Calculated properties

Within vdW-DF-C09, the (010) surface plane of TiNbO4 (No. 65) (slab thickness = 6.8 Å) is found to have a work function Φ of 4.20 eV.
Ni2CuAl3 (No. 65) was studied in DFT (PBEsol), where its formation enthalpy equals -0.54 eV per atom.
Within DFT-LDA, the (11-20) surface plane of Al2PAs (No. 160) (slab thickness = 7.9 Å) is found to have a theoretical minimum direct energy gap of 1.517 eV.
Within PBE+D3(BJ), Ge5SnSiC5 (No. 6) is found to have a theoretical Eg of 0.00 eV.
Within DFT (PBEsol), Ca on the Ba site in cubic BaZrO3 (1 out of 8) (remark: doubtful: the result may have an error that comes from the set-up or the analysis) is found to have a ⟨d⟩ from the doped site to its 12 NNs of 2.929 Å.
Within DFT (r2SCAN), a (010) thin film of LaYO3 (about 8 Å thick, orientation given in the ordered crystal's axes, with lutetium in place of the outermost lanthanum) is found to have an IP of 4.76 eV.
The (010) surface plane of Bi2Sb2Te5Se (No. 8) (slab thickness = 4.3 Å) was studied in DFT (PBE), where its CBM depth below vacuum equals 3.48 eV.
Al on the Ge site in a sheet of GeSe (Al doping level: 25%) was studied in DFT (PBEsol), where its work function Φ equals 3.82 eV.
InAuS3 (No. 9) was studied in PET-MAD-S 1.6 (machine-learned potential), where its volume equals 24.2 Å³ per atom.
Within PBE+D3(BJ), the (110) surface plane of c-BAs (slab thickness = 6.7 Å) (remark: doubtful: it includes the strain energy of another functional's geometry) is found to have a surface formation energy of 1.86 J/m2.
A sheet of PbSiCS (R3m) (2 layers) was studied in PBEsol+D3, where its cleavage energy equals 0.29 J/m2.
Within DFT-LDA, Bi on the Sn site in SnSi3 (No. 115) (1 out of 8) (remark: doubtful: it includes the strain energy of another functional's geometry) is found to have an energy of substitution of 1.07 eV.